DFT results

HSE06 gives Na3Li3CoF8 (C2/m) a magnitude of the largest Co magnetic moment within atomic spheres of 2.63 μB. HSE06 gives Ca$_{2}$CoVO$_{6}$ (P2$_{1}$/m) a magnitude of the largest Co magnetic moment within atomic spheres of 3.01 μB.